Simulation summary

[GGA-PBE] Pb2HfTiO6 (space group P4mm), -0.75% biaxial strain in the (100) plane: volumetric mass density = 8.898 g/cc, mean distance to the closest neighbouring atom = 2.058 Å, minimum first-shell coordination distance d_min of O = 1.764 Å, maximum first-shell bond length around oxygen = 2.082 Å, strain perpendicular to the (100) plane = 0.487 %
[GGA-PBE] Ge3Sb4 (space group No. 176): volumetric mass density = 4.839 g/cc, mean distance to the closest neighbouring atom = 2.738 Å, lattice parameter along the a axis = 11.23 Å, length of lattice vector c = 4.428 Å, average Sb-site bond length (3 nearest neighbors) = 2.752 Å
[GGA-PBEsol] Li2BrI (space group No. 160): volumetric mass density = 3.224 g/cc, mean distance to the closest neighbouring atom = 2.581 Å, lattice parameter along the a axis = 4.315 Å, length of lattice vector c = 21.15 Å, average Li-site bond length (4 nearest neighbors) = 2.647 Å
[GGA-PBE] CdPbSeTe (space group No. 156): volumetric mass density = 5.813 g/cc, mean distance to the closest neighbouring atom = 2.852 Å, lattice parameter along the a axis = 4.447 Å, length of lattice vector c = 8.779 Å, average Pb-site bond length (4 nearest neighbors) = 3.134 Å